DFT results

Compound; Symmetry; Theory; Result
Ca2 Ga1 Pd4 Sn3; P4̄m2, tetragonal; r2SCAN; "distance between the nearest palladium and gallium atoms 2.62 angstrom; distance between the nearest palladium and tin atoms 2.62 angstrom; distance between the nearest calcium and palladium atoms 3.38 angstrom"
Ag3 Br2 F6 Ga1; C2/m, monoclinic; r2SCAN; "distance between the nearest gallium and fluorine atoms 1.86 angstrom; distance between the nearest silver and fluorine atoms 2.42 angstrom; distance between the nearest silver and bromine atoms 2.53 angstrom"
Bi1 Ti3; Pm3̄n, cubic; r2SCAN; "smallest titanium–titanium separation d_min 2.66 angstrom; distance between the nearest titanium and bismuth atoms 2.97 angstrom"
ordered ZnGa₀.₅Al₁.₅; C2/m, monoclinic; r2SCAN; "distance between the nearest zinc and aluminum atoms 2.79 angstrom; distance between the nearest gallium and aluminum atoms 2.80 angstrom"